Computed values

## CdZnTeSe (space group Cc, No. 9)
r²SCAN+rVV10 and r²SCAN results
elastic constant (C44): 27.8 GPa
elastic constant (C55): 27.9 GPa
elastic constant (C66): 12.3 GPa
elastic constant (C15): 0.4 GPa
elastic constant (C25): 0.9 GPa
elastic constant (C35): 0.3 GPa

## HoB2C2 (space group P4/mbm)
r²SCAN results
resistivity at 300 K (a): 17 μΩ cm
resistivity at 300 K (c): 17 μΩ cm